Calculated properties

- Al5NP4 [Imm2], +0.8% [010] uniaxial strain: GFN1-xTB (tight binding) volume 19.6 Å³ per atom